Calculated properties

According to r2SCAN+SOC, the (001) surface of Sc2W2C3 (C2/m) (5.2 Å film) has a density of states within about 0.2 eV of the Fermi level of 0.556 states/eV per atom.

At the GGA-PBEsol level, the SrMg4 (1 1 0) surface (No. 87) (5.1-Å-thick slab) shows a density of states within about 0.2 eV of the Fermi level of 0.673 states/eV per atom.